Calculated properties

| Crystal | Case | Theory | Remark | Result |
|---|---|---|---|---|
| H_i near the a-HfO2/a-SiO2 interface | d = 4.0 Å from interface 1 into a-HfO2, bonding: 1 O (q = +2), 3 Hf (q = -1) | TASK | one site in one model; a metastable level in HSE06; the H stays a proton, with its electrons on the stack's own atoms; its depth differs with its charge; the same calculation in HSE06 missed its lab check | 0/-1 trap level above the valence band edge of amorphous HfO2 1.60 eV |
| an O vacancy with added H near the interface of amorphous HfO2 on amorphous Al2O3 | 0.1 Å into the amorphous Al2O3 from interface 1 | hybrid DFT (HSE06) | one site in one model; the passivant doesn't stay bonded at the defect; its depth differs with its charge; this method missed its lab check | +3/+1 trap level above the valence band edge of amorphous HfO2 3.49 eV |